Computed values

We ran r2SCAN on CdAl4P4S (space group R3m) and found that its D_calc is 2.94 g cm⁻³, its energy relative to competing phases is 8 meV per atom and its atomisation energy per atom is 3.96 eV atom⁻¹.
When Sn3TlCa4 (space group #123) is calculated with r2SCAN, the net magnetization is 0.00 Bohr magnetons per atom.
When AcMgSb2 (space group Pbcm) is calculated with optB86b-vdW, the enthalpy of formation is -0.81 eV atom⁻¹.
When La8Cu7O19 (space group C2/c) is calculated with r²SCAN+U, the bulk modulus B is 146 GPa.
When SmHfZr4GeNbO16 (space group P2221) (temperature: 300) is calculated with r2SCAN, the r2SCAN-BTE orientationally averaged lattice thermal conductivity at 300 K in the isotopically pure limit is 1.55 W/m-K, the 4-phonon to total scattering rate ratio for heat-carrying modes (phonon BTE, r2SCAN, 300 K) is 13.1 % and the phonon mean free path at 50% cumulative lattice thermal conductivity at 300 K (BTE, r2SCAN) is 2.4 nm.
When löllingite (FeAs2) is calculated with Boltzmann transport at a constant relaxation time (r²SCAN's bands fitted to HSE06's, with spin-orbit coupling), the power factor S²σ at optimal electron doping at 600 K for a relaxation time of 10 fs is 35.9 μW/(cm K²), the maximum n-type power factor along the best axis at 600 K (τ = 10 fs) is 53.8 μW/(cm K²), the peak thermoelectric power factor (PF) for holes at 600 K with a constant relaxation time of 10 fs is 53.9 μW/(cm K²), the p-type PF_max (best axis, 600 K, τ = 10 fs) is 72.0 μW/(cm K²), the m*_cond (n-type, n = 10²¹ cm⁻³, T = 600 K) is 1.14 mₑ and the Seebeck coefficient at 600 K and an electron concentration of 10²¹ cm⁻³ in the constant relaxation time approximation is -120 μV/K.
We ran r²SCAN+rVV10 on In4SbTe3 (space group #221) and found that its elastic shear modulus is 25 GPa and its modulus of elasticity is 65 GPa.
When Ba2C3 (space group C2/m) is calculated with r²SCAN+rVV10, the D_calc is 5.08 g cm⁻³ and the atomisation energy per atom is 5.67 eV atom⁻¹.